Calculated properties

compound	space group	system	functional	remark	result
monoclinic ZrO2	P21/c	Ta on Zr's site next to Y on Zr's site, charge -1, spin 1/2, about C1 symmetry, nucleus: O with 1 Zr at 2.01 Å, 1 Ta at 2.03 Å and 1 Y at 2.29 Å, 2.03 Å from the atom with the most spin	DFT-HSE06	-	isotropic ¹⁷O hyperfine coupling a 5.26 MHz; axial ¹⁷O hyperfine coupling b (A∥ = a + 2b) -2.71 MHz; quadrupole coupling eQVzz/h of ¹⁷O -1.81 MHz; field-gradient asymmetry η 0.69; net spin on the atom (in its Voronoi cell) 0.033 electrons; net s spin on the atom (in its PAW sphere) -0.001 electrons
HfZrO4	Pc	La on Zr's site next to Ti on Hf's site, polar orthorhombic phase, Hf and Zr in alternate (001) planes, charge 0, spin 1/2, about C1 symmetry, nucleus: O with 1 O at 2.13 Å, 1 Hf at 2.14 Å, 2 Zr at 2.17 to 2.22 Å and 1 Ti at 2.59 Å, with the most spin	PBEsol on HSE06 geometries	a lower, rearranged state exists	isotropic ¹⁷O hyperfine coupling a -42.7 MHz; axial ¹⁷O hyperfine coupling b (A∥ = a + 2b) -69.9 MHz; quadrupole coupling eQVzz/h of ¹⁷O -6.27 MHz; net spin on the atom (in its Voronoi cell) 0.441 electrons
α-Al2O3	R-3c	Os on Al's site, charge +3, spin 1, about C1 symmetry, nucleus: O with 3 Al at 1.92 to 2.13 Å and 1 Os at 1.96 Å, 1.96 Å from the atom with the most spin	DFT-HSE06	-	isotropic ¹⁷O hyperfine coupling a -3.40 MHz; axial ¹⁷O hyperfine coupling b (A∥ = a + 2b) 4.34 MHz; quadrupole coupling eQVzz/h of ¹⁷O -3.66 MHz; field-gradient asymmetry η 0.86; net spin on the atom (in its Voronoi cell) 0.092 electrons; net s spin on the atom (in its PAW sphere) 0.001 electrons
periclase (magnesium oxide)	-	lithium–sodium defect pair (Li_Mg–Na_Mg), charge -1, spin 1/2, about Cs symmetry, nucleus: O with 4 Mg at 2.03 to 2.16 Å and 1 Na at 2.26 Å, with the most spin	DFT-HSE06	HSE06, which gave the structure, may spread the hole too far	isotropic ¹⁷O hyperfine coupling a -35.9 MHz; axial ¹⁷O hyperfine coupling b (A∥ = a + 2b) -108 MHz; quadrupole coupling eQVzz/h of ¹⁷O -14.0 MHz; field-gradient asymmetry η 0.08; net spin on the atom (in its Voronoi cell) 0.711 electrons; net s spin on the atom (in its PAW sphere) 0.010 electrons